Simulation summary

* YCo4Ga8 in I4/mmm, #139, neutral H in an interstitial position, 26-atom supercell, referenced to the pure elements: r2SCAN defect formation energy 0.18 eV
* RbGeSbBr6 in P312, #149, neutral Li in an interstitial position, 27-atom supercell, referenced to the pure elements: r²SCAN+D3(BJ)-ATM (remark: doubtful: the cell's symmetry or starting geometry may have kept it from a lower structure) defect formation energy -0.93 eV
* Nb3Al2C in P4132, #213: PBEsol volume 14.6 Å³ per atom
* Ba2YNbO6 in Fm-3m, #225: PBEsol energy of formation -3.20 eV per atom
* Pt3TeS4Se, nanosheet: rev-vdW-DF2 (remark: doubtful) electron affinity 3.95 eV
* hexagonal ZnTiO3, Mo-for-Ti substitution, sublattice concentration 1/8: vdW-DF-cx (remark: doubtful: it includes the strain energy of another functional's geometry) substitution energy 5.00 eV
* CaYIr4 in F-43m: PBEsol density of states within about 0.4 eV of the Fermi level 0.791 states/eV per atom
* MoInO4 in P21/c, #14, (001) slab, 3.6 Å thick film: PBEsol electron affinity 4.48 eV
* Ti4Cu3O12 in Im-3, #204: HSE12s density of states within about 0.4 eV of the Fermi level 0.278 states/eV per atom
* NbAsSe5 in P21/m, #11, nanosheet, thickness 1 layer: r²SCAN+D3(BJ) work function 4.77 eV
* ZrNb3CN3 in P3m1, #156: HSE06 calculated band gap 0.00 eV
* Rb2LiAs in Cmcm, (010) surface, 8.2 Å film: r2SCAN electron affinity 1.15 eV